First-principles data

When interstitial Fe in 4H-SiC (space group P63mc) (4H polytype, charge +1, spin 3/2, about C3v symmetry, nucleus: Si with 4 C at 1.88 to 1.90 Å, 3.87 Å from the atom with the most spin, mean of 3 alike) is calculated with PBEsol on HSE06 geometries (remark: the isotropic part lacks core polarization), the ²⁹Si isotropic hyperfine coupling constant is -7.33 MHz and the anisotropic ²⁹Si hyperfine constant b (A∥ = a + 2b) is -0.61 MHz. We ran r2SCAN on HSE06 geometries on the V_{N}–C_{Si} center in β-silicon nitride (charge -2, spin 1/2, on the N site with 3 Si at a mean 1.74 Å, about C1 symmetry, nucleus: Si with 4 N at 1.72 to 1.73 Å, 2.59 Å from the atom with the most spin) (remark: the isotropic part lacks core polarization) and found that its ²⁹Si isotropic hyperfine coupling constant is -62.0 MHz and its anisotropic ²⁹Si hyperfine constant b (A∥ = a + 2b) is -3.69 MHz. We ran PBEsol on HSE06 geometries on the N_{Si}–Au_{Si} center in diamond cubic silicon (space group Fd-3m) (charge +1, spin 1/2, about C1 symmetry, nucleus: Si with 4 Si at 2.35 to 2.36 Å, 7.84 Å from the atom with the most spin) (remark: the isotropic part lacks core polarization) and found that its ²⁹Si isotropic hyperfine coupling constant is -14.1 MHz and its anisotropic ²⁹Si hyperfine constant b (A∥ = a + 2b) is -3.87 MHz. We ran r2SCAN on HSE06 geometries on a B_{Si} center in disilicon dinitride oxide (space group Cmc2₁) (charge 0, spin 1/2, about C1 symmetry, nucleus: Si with 1 O at 1.61 Å and 3 N at 1.69 to 1.81 Å, 1.81 Å from the atom with the most spin, mean of 2 alike) (remark: the isotropic part lacks core polarization) and found that its ²⁹Si isotropic hyperfine coupling constant is 25.2 MHz and its anisotropic ²⁹Si hyperfine constant b (A∥ = a + 2b) is 0.32 MHz.